| Formula | Space group | Case | Theory | Result |
|---|---|---|---|---|
| Ca₂P₂S₆ | P2₁/c, #14 | n-type carriers | HSE06 + spin-orbit coupling | Seebeck coefficient (1e+18 cm⁻³ doping, 900 K) -777 uV/K; Seebeck coefficient (1e+19 cm⁻³ doping, 900 K) -579 uV/K; Seebeck coefficient (1e+20 cm⁻³ doping, 900 K) -381 uV/K; Seebeck coefficient (1e+21 cm⁻³ doping, 900 K) -187 uV/K |
| Al₂ZnSe₃S | P1, #1 | - | HSE | optical dielectric constant 5.30; refractive index n 2.30; Δn 0.014; normal-incidence reflectivity from ε_∞ 0.156; electronic polarizability 23.0 Å³ per formula unit |